Crystal & Space group & System & Method & Result \\
\hline
AgZnAlS3 & Cm & - & vdW-DF3-opt1 & electron band mass 0.19 mₑ \\
Fe1 Mn1 Ru4 Ta2 & #139 & - & PBEsol & cell volume per atom 14.2 Å³/atom \\
S2 Sb2 Se1 & #166 & under 3 GPa & rVV10 & softest optical mode frequency at q = 0 (negative if unstable) 58.08 1/cm \\
F4 Rb2 Ta1 & #69 & - & PBEsol & DOS within ~0.4 eV of E$_{F}$ 0.751 states/eV per atom \\
Au2 Sn1 Y1 & #139 & - & PET-MAD-S 1.6 (machine-learned potential) & cell volume per atom 21.6 Å³/atom \\
CrB-type scandium monosilicide & - & -3% uniaxial strain parallel to [010] & PBEsol & DOS within ~0.2 eV of E$_{F}$ 0.515 states/eV per atom; mean carrier speed at the Fermi energy 4.335 10⁵ m/s; E$_{strain}$ 12.91 meV atom⁻¹; σ$_{uniaxial}$ (tensile > 0) -8.050 GPa \\
Bi2P2Te4IBr3 & Cm & - & HSE06+D3(BJ) & computed band gap E$_{g}$ 0.85 eV \\
half-Heusler TiPtGe & #216 & (110)-plane biaxial strain: +3%, cell clamped out of plane & GLLB-SC & computed smallest valence-to-conduction band gap at the same k-point 1.977 eV \\
MgZr2Ti & P4/mmm & - & RPA@r2SCAN & formation energy per atom 0.01 eV per atom \\
Pd3 Pt3 Ta4 & #65 & - & HSE06 & S-wave velocity of the polycrystalline material 2.333 km s⁻¹; θ$_{D}$ from elastic constants 309.4 K \\
S3 Se3 Ti1 Zr2 & #146 & - & r2SCAN & computed smallest valence-to-conduction band gap at the same k-point 0.958 eV \\
Ge2 P6 Si1 Zn3 & #5 & - & r2SCAN+rVV10 & computed smallest valence-to-conduction band gap at the same k-point 0.782 eV \\
Br4 I1 In1 K4 & #87 & - & r2SCAN & ρ 3.153 g cm⁻³; mean distance to the closest neighbouring atom 3.278 angstrom; cell parameter a 10.62 angstrom; c 6.708 angstrom; mean bond length at the Br site for 6-fold coordination 3.336 angstrom; mean bond length at the I site for 6-fold coordination 3.443 angstrom \\
B1 K1 Li2 N2 & #139 & - & PBEsol & cell volume per atom 11.5 Å³/atom \\
Al1 Cs2 Sc1 Te4 & #5 & - & r2SCAN & minimum first-shell coordination distance d$_{min}$ of Te 2.638 angstrom; largest Te–ligand distance in the first coordination shell 2.772 angstrom \\
Ca3 Zn1 & #187 & - & r2SCAN & ρλ product along [001] 12.46 10⁻¹⁶ Ω m² \\